Calculated properties

Crystal, Symmetry, System, Method, Remark, Surface energy [J/m²]
trigonal C3TaVW, "P3m1, #156", "(11-20) slab, t_film = 4.6 Å", DFT-PBEsol, -, 3.27
cubic CoGaGeRu, "F-43m, #216", "(110) slab, t_film = 4.2 Å", SevenNet-0 (machine-learned potential), -, 1.12
tetragonal BiO2Sc2, "I4/mmm, #139", "(101) slab, t_film = 3.5 Å", DFT-PBEsol, -, 0.84
monoclinic HfMoSb4, "Cm, #8", "(010) slab, t_film = 9.0 Å", DFT-PBEsol, -, 1.35
Nb2VC2, C2/m, "(001) surface, 22.1 Å film", DFT-PBEsol, -, 2.87
hexagonal Al3CuSi2Y3, "P-62m, #189", "(10-10) slab, t_film = 5.9 Å", PET-OMAD-S (machine-learned potential), -, 1.34
tetragonal Nb8Ni, "I4/mmm, #139", "(100) slab, t_film = 4.8 Å", BEEF-vdW, doubtful: it includes the strain energy of another functional's geometry, 2.61
tetragonal Ta4TiW5, "P4/mmm, #123", "(110) slab, t_film = 4.5 Å", DFT-HSE06, doubtful: it includes the strain energy of another functional's geometry, 3.12